DFT results

With r²SCAN+rVV10, we obtain for LaNi₁₂Be (space group No. 226) a volumetric mass density of 8.40 g/cc, an energy relative to competing phases of 34 meV/atom, a cohesive energy Ec of 4.92 eV/atom and a DOS(EF) of 1.07 per eV per atom. Calculations on NbNiBe (space group No. 62) (no spin) with r2SCAN yield a computed energy band gap of 0.00 eV. With r2SCAN, we obtain for SrPt(CN)2 (space group R-3m) a computed energy band gap of 0.98 eV. With r²SCAN+rVV10, we obtain for LaMnSnF (space group No. 129) a computed energy band gap of 0.00 eV. With LAK, we obtain for K₂SrP₆ (space group No. 187) a computed direct gap Eg^dir of 1.45 eV. With r2SCAN, we obtain for NaCdP (space group No. 62) a V/N of 20.9 Å³/atom. With PBE, we obtain for Fe₂F₅ (space group No. 15) an enthalpy of formation of -2.10 eV/atom. With r2SCAN, we obtain for Sr2Sb2O2Se3 (space group C2/c) a volumetric mass density of 5.06 g/cc, an energy relative to competing phases of -23 meV/atom and a cohesive energy Ec of 4.12 eV/atom. With r2SCAN, we obtain for SrAuSi₃ (space group No. 107) a Si p-projected N(EF) of 0.156 per eV per atom of any kind. With PBE, we obtain for L21 Ru₂TaAl a V/N of 14.8 Å³/atom. With HSE06, we obtain for Cs₂MnO₂ (space group No. 139) a V/N of 28.0 Å³/atom. With r²SCAN+U, we obtain for Li₃MnF₇ (space group No. 160) a computed direct gap Eg^dir of 2.97 eV. With r²SCAN+rVV10, we obtain for AcRhTe (space group No. 198) a computed direct gap Eg^dir of 0.43 eV. With r2SCAN, we obtain for Li5Hg2As3Se12 (space group Pc) an enthalpy of formation of -0.55 eV/atom. Calculations on Au₂TiGa (space group No. 225) with PBE yield a volumetric mass density of 12.47 g/cc, an energy relative to competing phases of 79 meV/atom, a cohesive energy Ec of 3.82 eV/atom and a DOS(EF) of 0.50 per eV per atom. With HSEsol, we obtain for KInSe2 (space group I-42d) an enthalpy of formation of -1.00 eV/atom.